DFT results

Task: estimate the HSE06 result for H interstitial near the o-Hf<sub>0.5</sub>Zr<sub>0.5</sub>O<sub>2</sub>(100)/a-SiO<sub>2</sub> interface (4.0 Å into the orthorhombic Hf0.5Zr0.5O2 from interface 2, bonded to 1 O at charge +1, bonded to 2 Hf + 1 Zr at charge -1) (remark: one site in one model; the H stays a proton, with its electrons on the stack's own atoms; this method missed its lab check).
Answer: isotropic hyperfine coupling constant A<sub>iso</sub> of the 91Zr nucleus with the most spin density, charge state 0 23.5 MHz